Computed values

Crystal & Symmetry & System & Method & Result \\
\hline
Hf5In & P4/mmm & spin-orbit: if heavy & Eliashberg theory (on r²SCAN's linear response, with PBEsol's spin-orbit correction) & superconducting critical temperature T$_c$ from the isotropic Eliashberg equations 0.8 K; superconducting transition temperature from anisotropic Eliashberg theory in r2SCAN, including any correction for spin-orbit coupling 0.9 K; electron-phonon coupling parameter λ$_{el}$-ph 0.49; logarithmic moment ω$_{log}$ of the Eliashberg spectral function at the r2SCAN level, after any spin-orbit correction 10.9 meV; Sommerfeld constant from r2SCAN with any spin-orbit coupling correction included 17.69 mJ/(mol K²); intrinsic London penetration depth 106 nm \\
LaNi$_3$Si$_2$ & P6$_3$/mmc, hexagonal & - & isotropic Eliashberg theory in r²SCAN & superconducting critical temperature T$_c$ from the isotropic Eliashberg equations 1.3 K \\
Ho$_2$Pt & Pnma, orthorhombic & - & isotropic Eliashberg theory in r²SCAN & superconducting critical temperature T$_c$ from the isotropic Eliashberg equations 0.5 K \\
LiMgGe & F-43m & spin-orbit: if heavy & isotropic Eliashberg theory in r²SCAN & superconducting critical temperature T$_c$ from the isotropic Eliashberg equations 0.8 K \\
Li$_3$ZnAl$_2$ & P2$_1$/m, monoclinic & - & isotropic Eliashberg theory in r²SCAN & superconducting critical temperature T$_c$ from the isotropic Eliashberg equations 0.0 K \\
Er$_2$Sc$_3$S$_6$ & C2/m, monoclinic & - & isotropic Eliashberg theory in r²SCAN & superconducting critical temperature T$_c$ from the isotropic Eliashberg equations 0.3 K \\
Sc$_2$AlSi$_2$ & P4/mbm, tetragonal & - & isotropic Eliashberg theory in r²SCAN & superconducting critical temperature T$_c$ from the isotropic Eliashberg equations 0.0 K \\
Zr3AlO & Cmcm & - & isotropic Eliashberg theory in r²SCAN & superconducting critical temperature T$_c$ from the isotropic Eliashberg equations 0.5 K \\
Ti2SiAs3 & P-4m2 & - & isotropic Eliashberg theory in r²SCAN & superconducting critical temperature T$_c$ from the isotropic Eliashberg equations 0.5 K \\
Pm$_3$CO$_2$ & C2/c, monoclinic & - & isotropic Eliashberg theory in r²SCAN & superconducting critical temperature T$_c$ from the isotropic Eliashberg equations 0.4 K \\
LaAg2Zn3 & P6/mmm & - & isotropic Eliashberg theory in r²SCAN & superconducting critical temperature T$_c$ from the isotropic Eliashberg equations 1.5 K \\
BaPtGa & P2$_1$3, cubic & - & isotropic Eliashberg theory in r²SCAN & superconducting critical temperature T$_c$ from the isotropic Eliashberg equations 1.0 K \\